r2SCAN predicts that Hf$_2$MnCoIr$_2$Al$_2$ (space group P$\bar{4}$m2, No. 115) has an atomic volume of 15.3 Å3/atom.

r2SCAN gives Ca2La5Y (space group I4/mmm) an atomic volume of 38.2 Å3/atom.

r2SCAN gives Sr2AlSn2 (space group Ibam) an atomic volume of 33.3 Å3/atom.

r2SCAN predicts that Ag$_2$Bi$_2$PdO$_6$ (space group C2/m, No. 12) has an atomic volume of 17.4 Å3/atom.